Q: What does TASK give for near-interfacial O_i defect in an a-HfO2/a-In2O3 stack (0.3 Å into the amorphous HfO2 from interface 2, bonded to 1 Hf + 2 O at charge +2, bonded to 3 Hf at charge -2) (remark: one site in one model; one charge is only metastable; the glass itself may hold the carrier; the same calculation in HSE06 missed its lab check)?
A: The thermodynamic transition level ε(+2/0) relative to the valence band maximum of amorphous In2O3 is -0.08 eV and the thermodynamic transition level ε(+1/0) relative to the valence band maximum of amorphous In2O3 is -0.19 eV.